Calculated properties

LDA predicts that MoSeTe [Cm] (remark: doubtful) has a mean electron effective mass of 0.61 electron masses. PBE predicts that In4ScY3O12 [R3] has a mean electron effective mass of 0.39 electron masses.